DFT results

LAK on r2SCAN geometries gives an O atom (bonded to 1 In and 3 Zn; 3.55 Å from the defect) at an O vacancy (charge 0; the missing O was bonded to 2 In and 2 Zn; nearest metals In at 2.1 Å, In at 2.1 Å, Zn at 2.5 Å, Zn at 2.6 Å and Ga at 3.7 Å) in low-density a-InGaZnO4 model with ρ = 5.24 g·cm⁻³ (remark: such values missed their lab check; a learned potential made the glass; includes a lasting rearrangement of the glass; the sign means little, as η is near 1) a ¹⁷O quadrupolar coupling constant C_Q of -2.67 MHz.